DFT results

Al3Hf (space group I4/mmm), D0_22 structure, 0.2 at.% excess Hf; RPBE + transition-state theory with r2SCAN vibrations (remark: the same calculation in r2SCAN missed its lab check on diffusion in compounds; a lower path may exist); Arrhenius activation energy at 300 °C of the net-transport (not tracer) diffusivity of Hf (along c) 3.01 eV; log10 of the net-transport (not tracer) diffusivity of Hf in cm²/s at 100 °C (along c) -43.4; log10 of the net-transport (not tracer) diffusivity of Hf in cm²/s at 300 °C (along c) -29.2; log10 of the net-transport (not tracer) diffusivity of Hf in cm²/s at 400 °C (along c) -25.3